1. Cu (space group Fm-3m), free-standing 0.92 nm diameter [100] nanowire, 21 atoms per repeat: PBEsol on rescaled r2SCAN geometries (remark: not checked against measurements) formation energy per atom relative to the parent bulk crystal at 0 K 0.615 eV atom⁻¹, effective surface energy γ_eff at 0 K (excess energy per nominal area) 2.01 J/m^2
2. hexagonal NTa (space group P6̄m2, No. 187), unsupported 0.72-nm-thick nanosheet with (0001) faces, made, 5 atomic planes, top and bottom surfaces terminated by tantalum: r²SCAN (remark: not checked against measurements; magnetic here, unlike the bulk, perhaps spuriously) excess energy with respect to bulk at 0 K with metallic tantalum as the reference for surplus atoms 0.624 eV atom⁻¹, excess energy per unit nominal surface area at 0 K with metallic tantalum as the reference for surplus atoms 3.35 J/m^2
3. Pd2Si (space group P-62m), free-standing 0.56 nm thick (10-10) film, 7 atomic layers, both faces Pd-terminated and cut 0.34 Å above the next Si layer: r²SCAN (remark: not checked against measurements) formation energy per atom relative to the parent bulk crystal at 0 K 0.495 eV atom⁻¹, effective surface energy γ_eff at 0 K (excess energy per nominal area) 1.57 J/m^2
4. cubic CoSi₂ (space group Fm3̄m, No. 225), isolated [100] nanowire with a diameter of 0.6 nm, made, modeled as a periodic Co₄Si₈ cell of 12 atoms: PBEsol on rescaled r2SCAN geometries (remark: not checked against measurements; partly reconstructed from the ideal cut) formation energy per atom relative to the parent bulk crystal at 0 K 1.172 eV atom⁻¹, effective surface energy γ_eff at 0 K (excess energy per nominal area) 2.25 J/m^2
5. TaP (space group I41md), free-standing 1.2 nm diameter [100] nanowire, 24 atoms per repeat, as Ta12P12: RPBE on rescaled r2SCAN geometries (remark: not checked against measurements) formation energy per atom relative to the parent bulk crystal at 0 K 0.764 eV atom⁻¹, effective surface energy γ_eff at 0 K (excess energy per nominal area) 2.30 J/m^2
6. Mo (space group Im-3m), free-standing 0.18 nm thick (111) film, 2 atomic layers: PBEsol on rescaled r2SCAN geometries (remark: not checked against measurements) formation energy per atom relative to the parent bulk crystal at 0 K 3.866 eV atom⁻¹, effective surface energy γ_eff at 0 K (excess energy per nominal area) 3.65 J/m^2
7. PtAl (space group P213), free-standing 2.19 nm thick (100) film, 18 atomic layers, both faces Al/Pt-terminated and cut 0.92 Å above the next Al/Pt layer: PBEsol on rescaled r2SCAN geometries (remark: not checked against measurements) formation energy per atom relative to the parent bulk crystal at 0 K 0.135 eV atom⁻¹, effective surface energy γ_eff at 0 K (excess energy per nominal area) 1.65 J/m^2
8. hexagonal Os (space group P6₃/mmc, No. 194), unsupported 3.09-nm-thick nanosheet with (101̄0) faces, made, slab of 26 atomic layers cleaved to leave Os 0.79 Å above the underlying plane on each face: RPBE on rescaled r2SCAN geometries (remark: not checked against measurements) formation energy per atom relative to the parent bulk crystal at 0 K 0.184 eV atom⁻¹, effective surface energy γ_eff at 0 K (excess energy per nominal area) 3.19 J/m^2
9. cubic Rh (space group Fm3̄m, No. 225), unsupported 1.32-nm-thick nanosheet with (111) faces, made, 6 monolayers: PBEsol on rescaled r2SCAN geometries (remark: not checked against measurements) formation energy per atom relative to the parent bulk crystal at 0 K 0.311 eV atom⁻¹, effective surface energy γ_eff at 0 K (excess energy per nominal area) 2.42 J/m^2
10. cubic Au (space group Fm3̄m, No. 225), unsupported 0.41-nm-thick nanosheet with (100) faces, made, 2 monolayers: r²SCAN (remark: not checked against measurements) formation energy per atom relative to the parent bulk crystal at 0 K 0.582 eV atom⁻¹, effective surface energy γ_eff at 0 K (excess energy per nominal area) 1.10 J/m^2
11. cubic W (space group Im3̄m, No. 229), isolated [111] nanowire with a diameter of 0.47 nm, made, 3-atom repeat unit: PBEsol on rescaled r2SCAN geometries (remark: not checked against measurements) formation energy per atom relative to the parent bulk crystal at 0 K 3.222 eV atom⁻¹, effective surface energy γ_eff at 0 K (excess energy per nominal area) 3.85 J/m^2
12. hexagonal CW (space group P6̄m2, No. 187), unsupported 1.17-nm-thick nanosheet with (112̄0) faces, made, 8 monolayers: RPBE on rescaled r2SCAN geometries (remark: not checked against measurements) formation energy per atom relative to the parent bulk crystal at 0 K 0.398 eV atom⁻¹, effective surface energy γ_eff at 0 K (excess energy per nominal area) 3.51 J/m^2